Calculated properties

CH3C(C)NH2 adsorbed on Rh(111) by rev-vdW-DF2 -> minimum adsorbate–surface C–Rh distance 1.95 Å, minimum adsorbate–surface N–Rh distance 2.18 Å, d_max(C-C) within the adsorbate 1.50 Å, C–H bond distance in the adsorbate 1.10 Å, C–N bond distance in the adsorbate 1.48 Å, N–H bond distance in the adsorbate 1.03 Å
CH₃CH₂CH₂CH₂ adsorbed on the Al/Rh termination of RhAl(110) by rev-vdW-DF2 -> minimum adsorbate–surface C–Rh distance 2.21 Å, minimum adsorbate–surface H–Rh distance 2.01 Å, d_max(C-C) within the adsorbate 1.53 Å